Calculated properties

r²SCAN+rVV10 gives perovskite SrTiO3 with 1 Hf for Ti in 4 formula units ((001) film at +2% biaxial strain, space group P1) (remark: not checked against measurements; for one orientation of the dopants) a calculated bandgap energy of 3.02 eV.
r2SCAN predicts that an In atom (neighbours O at 2.16, 2.22, 2.22, 2.25, 2.26 and 2.28 Å; nearest metal Zn at 2.89 Å; 4.84 Å from the defect) at an O vacancy (charge +1; the missing O was bonded to 1 In and 2 Zn; nearest metals Zn at 1.7 Å, Zn at 2.0 Å, In at 2.4 Å, In at 3.4 Å and Zn at 3.6 Å) in amorphous indium zinc oxide with an atomic In:Zn ratio of 1:1 (remark: a learned potential made the glass; the structure isn't a minimum in HSE06; it may ionize in a larger cell; this form is never the stable one in HSE06) has a spin-up minus spin-down s-electron count in the atomic PAW sphere of 0.004 electrons, a p contribution to the atom's net spin in its projector augmented-wave (PAW) sphere of 0.001 electrons and a d contribution to the atomic spin moment inside the PAW sphere of 0.000 electrons.
HSE06-D3(BJ)//r²SCAN+rVV10 predicts that MoO2Br2 adsorbed on AlN(0001), with NH2 on three in four of the top Al atoms and NH3 on the rest (1.00 nm² cell) (remark: not checked against measurements; includes a surface proton's move; the polar slab has an unscreened field) has a ΔE_ads for the molecularly adsorbed state (negative = stable) of -1.14 eV.
DD-r²SCAN predicts that Cr on Ga's site in wurtzite GaN in P63mc (net spin 3 μB at charge 0 and 4 μB at charge -1) (remark: such values missed their lab check) has a lattice relaxation energy in charge state 0, starting from the relaxed structure of charge state -1 of 0.74 eV, a Huang–Rhys factor in charge state 0, starting from the geometry of charge state -1 of 12, a ħΩ (charge 0, 0/-1 configuration coordinate) of 59 meV, a lattice relaxation energy in charge state -1, starting from the relaxed structure of charge state 0 of 0.71 eV, a Huang–Rhys factor in charge state -1, starting from the geometry of charge state 0 of 12 and a ħΩ (charge -1, 0/-1 configuration coordinate) of 54 meV.
LC-ωPBE-D3(BJ)/SMD//B3LYP-D4 predicts that Si–H bond cleavage in the silicon cluster model SiH(SiH3)2-H by OH⁻ in aqueous solution (6 added explicit waters, c(etchant) = 1 mol/L, along the associative path) (remark: this method missed its lab check; the change with temperature is unreliable) has a log10 of the per-bond transition state theory rate in s⁻¹ at 80 °C in 1 M etchant of 1.3.
ωB97M-V/SMD//B3LYP-D4 with no outer waters gives aqueous [Hg(OH)(H2O)2]⁺ (distorted T-shaped, singlet) an orbital energy of the HOMO of -11.129 eV, a LUMO energy level (E_LUMO, potentially a diffuse state) of -0.197 eV, a solvation energy ΔE_solv in implicit solvent of -359.3 kJ mol⁻¹ and a magnitude of the dipole moment with the center of mass as origin of 8.82 D.
r2SCAN gives Lu at the Hf position (Lu_Hf) in hafnia in Pca21 (total spin moment of 2 μB in the +1 charge state and 1 μB in the 0 charge state) (remark: the same atoms are lower as another defect; one charge would lose its carrier to a band; such energies were too low in their lab check) a vertical transition energy for radiative electron capture, initial charge state +1 of 4.36 eV and a vertical excitation energy from the VBM to the defect level, initial charge state +1 of 0.58 eV.
r²SCAN+rVV10 gives the reaction C6H6N* + H2 → aniline + H* at a full inhibitor layer of aniline (bound by aniline → C6H6N* + ½ H2; 2.0 per nm²) on bare W(110) slab (supercell area of 1.48 nm²) (remark: the saddle covers only part of the step) a minimum possible magnitude of the transition state's imaginary frequency of 1444 cm-1 and a zero-point energy difference between the transition state and the separated reactants of 0.02 eV.
r2SCAN gives Ir on Ni's site in B2 NiAl in Pm-3m (remark: not checked against measurements) a V_rel of 4.4 Å^3, a strain derivative of the formation energy under tensile biaxial strain in the (001) plane of -35 meV/% and a formation energy change per unit tensile strain under [100] uniaxial stress of -11 meV/%.
HSE06 ΔSCF on r²SCAN geometries predicts that an O monovacancy (V_O) in wurtzite zinc oxide in P63mc (charge +2, atom: Zn with 3 O at 1.89 to 1.90 Å, 2.4 Å from the defect) (remark: such values missed their lab check, which had only other elements) has a Zn 2p core-electron binding energy shift (ΔCEBE) relative to the pristine lattice of 1.81 eV.
LC-ωPBE-D3(BJ)/SMD//B3LYP-D4 gives the aqueous-phase Ge–Ge cleavage reaction of Ge(GeH3)F2-GeH3 (a cluster model for Ge) with F⁻ (3 added explicit waters, c(etchant) = 1 mol/L, along the associative path) (remark: this method missed its lab check; no saddle was found, so a constrained structure stands in for it) a Gibbs free energy of the first transition state (Ge-F bond formation) relative to the separated reactants at 25 °C of 36.1 kJ mol⁻¹.
r²SCAN (VASP) gives Ti_Ge at the (111) CTB in germanium in Fd-3m (net charge 0 e) (remark: not checked against measurements) a ΔE_seg (site adjacent to the fault plane, nearest position, negative = segregation favored) of -0.110 eV and a change in fault energy per 1% of sites, estimated for a dilute random solid solution of -3.7 mJ/m².